Calculated properties

According to PBE, MgZnAl4O8 in F-43m (remark: doubtful) has a hole eff. mass (directional harmonic avg.) of 1.091 m0.

According to LDA, inverse Heusler Mn2CoSi (remark: doubtful) has a density of states N(E) averaged over approximately EF ± 0.2 eV of 0.740 states/eV per atom, a Fermi velocity averaged over the Fermi surface of 1.412 10⁵ m/s, a spin polarization around the Fermi energy of 97.66 % and a largest local spin magnetic moment μ_spin of 2.908 Bohr magnetons.

At the PBEsol level, a neutral silicon vacancy defect (Vac_Si) (site 7 of 11) in Ge3Si11 in R3m, #160 (42-site supercell, μ_Ge at the Ge-rich limit) shows an E_f of 2.44 eV.

According to PBEsol, a (110)-oriented surface of Fe2CoNi in P4/mmm, #123 (6.1 Å thin film) has a vacuum work function of 4.95 eV.

According to PBEsol, a neutral Se-on-Pb antisite (next to 4 Se and 2 Te) in Pb2Sn4Se3Te3 in P2/m (24-atom cell) has an average nearest-neighbor outward relaxation at the defect site of -0.008 Å and a maximum host-atom displacement of 0.346 Å.

According to PBE, ordered GaSe0.5S0.5 in P-3m1, #164 (remark: doubtful: it includes the strain energy of another functional's geometry) has an E_form of -0.60 eV atom⁻¹.

At the r2SCAN level, AgAu4In5 in Pm, #6 shows a mean atomic volume of 21.8 A^3/atom.

At the PBEsol0 level, ordered Sn0.5Ge0.5O in P4/nmm, #129 shows a theoretical largest spacing between adjacent energy levels near the Fermi level of 2.167 eV and a theoretical energy of the lowest unoccupied state relative to the highest occupied state of 2.167 eV.